* scission of surface-bound CH₂NH into surface-bound CH₂ and NH on the Co/Si termination of CoSi₂(110): rev-vdW-DF2 C-N separation at the saddle point for the dissociating bond 2.09 Å, magnitude of the imaginary frequency at the transition state in the rigid-slab approximation 337 1/cm, net atomic Bader charges summed over the adsorbate in the transition state -1.53 e, ΔZPE‡ (forward) -0.08 eV
* α-quartz SiO₂ [P3₂21], vacancy–Mg defect pair (V_O–Mg_Si), spin-polarized, total moment 0 μB at charge state 0 and 1 μB at charge state -1, not the lowest-energy structure but a metastable one at charge state 0: HISS (remark: it has rearranged away from the named sites) configuration-coordinate difference ΔQ between the q = 0 and q = -1 equilibrium geometries 5.76 amu^½ Å, largest atom displacement on changing charge state, 0/-1 0.83 Å
* the second transition state in the aqueous cleavage of the Si-O bond of Si(OH)3-OB(OH)3⁻ (a cluster model of borosilicate glass) by HF2⁻ with NH4⁺, 3 further explicit waters, etchant at 1 mol/L, its parts already together, associative path; at this point: H transfer: ωB97M-V/SMD//B3LYP-D4 Wiberg index of the scissile Si–O bond to the leaving group 0.52, IAO partial charge of the central Si 1.90 e, IAO charge on the leaving O -0.83 e
* BAs [F4̄3m], one-dimensional strain normal to (100), laterally clamped: r2SCAN meta-GGA elastic strain energy per atom under a tensile strain of 36% 1084.2 meV per atom, elastic strain energy per atom under a tensile strain of 39% 1213.3 meV per atom